DFT results

A gain peak (mostly the antisymmetric deformation of CH3 bonded to Si) in the infrared difference spectrum (after less before, reacting groups only, field normal to the surface, 20 cm-1 line width) of the step O-H* + SiMe3(NMe2) → O-SiMe3* + HNMe2 on amorphous InGaZnO4 with a surface OH density of 6.9 nm⁻² (1.2 nm² cell) was studied in r²SCAN+rVV10 (remark: not checked against measurements; one small patch, and a learned potential made the glass; the product may have lower forms), where its gain in integrated IR intensity per cell, taken as that of one line of matching height equals 3.9 km/mol.
A gain peak (mostly the Si-O stretch of OH bonded to Si) in the infrared difference spectrum (after less before, reacting groups only, field normal to the surface, 20 cm-1 line width) of the step O-H* + SiH3(NiPr2) → O-SiH3* + HNiPr2 on amorphous SiO2 with a surface OH density of 4.1 nm⁻² (1.5 nm² cell) was studied in r²SCAN+rVV10 (remark: not checked against measurements; one small patch, and a learned potential made the glass; the product may have lower forms), where its gain in integrated IR intensity per cell, taken as that of one line of matching height equals 1.9 km/mol.
Within r²SCAN+rVV10, a gain peak (mostly the symmetric B-H stretch of BH2 bonded to Ge) in the infrared difference spectrum (after less before, reacting groups only, field normal to the surface, 20 cm-1 line width) of the step BH3(g) → BH2* + H* (at neighbouring atoms of two dimers in one row (bare Si and bare Ge)) on pristine Si(001)(2×1) (2.4 nm² cell) (remark: not checked against measurements; the product may have lower forms) is found to have a gain in integrated IR intensity per cell, taken as that of one line of matching height of 18 km/mol.
A gain peak (mostly the C-H stretch of CH3 bonded to N; the 3rd highest in wavenumber of 3 such) in the infrared difference spectrum (after less before, reacting groups only, field normal to the surface, 20 cm-1 line width) of the step Ti(NMe2)4 → Ti(NMe2)3* + NMe2* on O/Ru(0001) at θ = 1/4 ML, hcp hollow sites, (2×2) (1.0 nm² cell) was studied in r²SCAN+rVV10 (remark: not checked against measurements; the product may have lower forms), where its gain in integrated IR intensity per cell, taken as that of one line of matching height equals 40 km/mol.
A gain peak (mostly the C-H stretch of CH3 bonded to N; the higher in wavenumber of 2 such) in the infrared difference spectrum (after less before, reacting groups only, field normal to the surface, 20 cm-1 line width) of the step SiMe3(NMe2) → SiMe3* + NMe2* on Mo(110), with half a layer of O in threefold hollows (2×1) (1.1 nm² cell) was studied in r²SCAN+rVV10 (remark: not checked against measurements; the product may have lower forms), where its gain in integrated IR intensity per cell, taken as that of one line of matching height equals 16 km/mol.
A gain peak (mostly the antisymmetric deformation of CH3 bonded to Si) in the infrared difference spectrum (after less before, reacting groups only, field normal to the surface, 20 cm-1 line width) of the step SiH3CH3(g) → SiH2CH3* + H* (at two bonded surface atoms (bare Ge and bare Ge)) on Ge(110) slab with H atoms on the remaining surface sites (1.4 nm² cell) was studied in r²SCAN+rVV10 (remark: not checked against measurements; the product may have lower forms), where its gain in integrated IR intensity per cell, taken as that of one line of matching height equals 1.1 km/mol.
Within r²SCAN+rVV10, a gain peak (mostly the C-H stretch of CH bonded to two C and Ru) in the infrared difference spectrum (after less before, reacting groups only, field normal to the surface, 20 cm-1 line width) of the step N-H* + RuCp2 → N-Ru(C5H5)* + CpH on β-Si3N4(0001) with 6.0 NH2/nm² and 6.0 NH/nm² (1.5 nm² cell) (remark: not checked against measurements; the product may have lower forms) is found to have a gain in integrated IR intensity per cell, taken as that of one line of matching height of 4.1 km/mol.
A gain peak (mostly the antisymmetric S-H stretch of hydrogen-bonded SH2 bonded to Zn) in the infrared difference spectrum (after less before, reacting groups only, field normal to the surface, 20 cm-1 line width) of the step S-H* + MoO2Cl2 → S-MoO2Cl* + HCl on ZB ZnS(110) at a coverage of 1 H2S per top-layer Zn (2/3 as H2S*, 1/3 as SH* + H*) (1.2 nm² cell) was studied in r²SCAN+rVV10 (remark: not checked against measurements; the product may have lower forms), where its gain in integrated IR intensity per cell, taken as that of one line of matching height equals 15 km/mol.
Within r²SCAN+rVV10, a gain peak (mostly the O-H stretch of OH bonded to Si) in the infrared difference spectrum (after less before, reacting groups only, field normal to the surface, 20 cm-1 line width) of the step O-H* + Hf(NMe2)4 → O-Hf(NMe2)3* + HNMe2 on Si0.5Ge0.5(100), with OH on each dimer's Si and H on its Ge, on alternate sides of the row (1.2 nm² cell) (remark: not checked against measurements; one random arrangement of the alloy; the product may have lower forms) is found to have a gain in integrated IR intensity per cell, taken as that of one line of matching height of 5.4 km/mol.
A gain peak (mostly the O-H stretch of weakly hydrogen-bonded OH bonded to Ga) in the infrared difference spectrum (after less before, reacting groups only, field normal to the surface, 20 cm-1 line width) of the step O-H* + MoO2Cl2 → O-MoO2Cl* + HCl on GaAs(110) surface with each top-layer Ga capped by one OH and each top-layer As by one H (1.4 nm² cell) was studied in r²SCAN+rVV10 (remark: not checked against measurements; the product may have lower forms), where its gain in integrated IR intensity per cell, taken as that of one line of matching height equals 4.3 km/mol.
Within r²SCAN+rVV10, a gain peak (mostly the antisymmetric deformation of CH3 bonded to Si; the lower in wavenumber of 2 such) in the infrared difference spectrum (after less before, reacting groups only, field normal to the surface, 20 cm-1 line width) of the step O-H* + SiMe3(NMe2) → O-SiMe3* + HNMe2 on hydroxylated bixbyite Y2O3(111) surface with 3.1 bridging OH/nm² (1.9 nm² cell) (remark: not checked against measurements; the product may have lower forms) is found to have a gain in integrated IR intensity per cell, taken as that of one line of matching height of 3.6 km/mol.
Within r²SCAN+rVV10, a gain peak (mostly the O-H stretch of OH bonded to three Rh) in the infrared difference spectrum (after less before, reacting groups only, field normal to the surface, 20 cm-1 line width) of the step H2O → OH* + H* (H2O dissociates at a bond to H) on bare rhodium (111) substrate (1.0 nm² cell) (remark: not checked against measurements; the product may have lower forms) is found to have a gain in integrated IR intensity per cell, taken as that of one line of matching height of 49 km/mol.